Simulation summary

| formula | symmetry | theory | bulk modulus B0 [GPa] |
|---|---|---|---|
| TaCo₂Al | P4/mmm, #123 | DFT (LDA) | 232 |